Computed values

Calculations on triclinic C8H16BaN4O9S2 (P-1, No. 2) with r2SCAN+rVV10 yield an electrons per atom (filled shells, Ba 5p) of 6.0, a band centre from the valence band top (filled shells, Ba 5p) of -11.40 eV, an electrons per atom (filled shells, C 2p) of 2.3, a band centre from the valence band top (filled shells, C 2p) of -6.16 eV, an electrons per atom (filled shells, O 2p) of 4.9 and a band centre from the valence band top (filled shells, O 2p) of -4.52 eV.
Calculations on orthorhombic Mg6ZnSb (Amm2, No. 38) with r²SCAN yield an electrons per atom (filled shells, Zn 3d) of 10, a band centre from the Fermi level (filled shells, Zn 3d) of -7.50 eV, an electrons per atom (filled shells, Sb 5s) of 1.9, a band centre from the Fermi level (filled shells, Sb 5s) of -9.75 eV, an electrons per atom (filled shells, Sb 5p) of 4.7 and a band centre from the Fermi level (filled shells, Sb 5p) of -3.40 eV.